DFT results

Q: What does hybrid DFT (HSE06) give for ordered Mg<sub>0.25</sub>Cd<sub>0.75</sub>Ge<sub>2</sub> [No. 166]?
A: The atomic volume is 22 Å^3/atom.

Task: estimate the r2SCAN+SOC result for Ga4BP4Sb [R3m] (at 3 GPa).
Answer: density of electronic states g(E) within roughly 0.2 eV on either side of the Fermi level 0.098 states/eV per atom

Q: What does DFT (r2SCAN) give for Ca<sub>3</sub>MgO [No. 221]?
A: The resistivity ρ at 300 K is 16 μΩ·cm.

Q: What does r2SCAN+D3(BJ)-ATM give for Sr<sub>2</sub>HgF<sub>6</sub> [No. 71]?
A: The atomic volume is 15 Å^3/atom.

Q: What does hybrid DFT (HSE06) give for LaPt<sub>4</sub>Zn<sub>2</sub> [No. 139]?
A: The density of electronic states g(E) within roughly 0.2 eV on either side of the Fermi level is 0.358 states/eV per atom.

Task: estimate the MACE-MPA-0 (machine-learned potential) result for LuGa<sub>3</sub>Al<sub>2</sub> [No. 164].
Answer: atomic volume 18 Å^3/atom

Task: estimate the DFT (LDA) result for Mg<sub>2</sub>ScZn [No. 216].
Answer: density of electronic states g(E) within roughly 0.2 eV on either side of the Fermi level 0.445 states/eV per atom and ⟨v<sub>F</sub>⟩ 5.735 10⁵ m/s

Q: What does PET-MAD-S 1.6 (machine-learned potential) give for Cu<sub>2</sub>ZnGeSe<sub>2</sub>STe [No. 1]?
A: The atomic volume is 22 Å^3/atom.